Computed values

crystal	symmetry	case	method	remark	result
WPtAg	P4/nmm	+2.4% biaxial strain in the (001) plane	HSE06	-	volume 16.4 Å³ per atom
LuScTa2O8	C2	-	MACE-MPA-0 (machine-learned potential)	without LO-TO splitting	highest zone-center phonon 791 cm⁻¹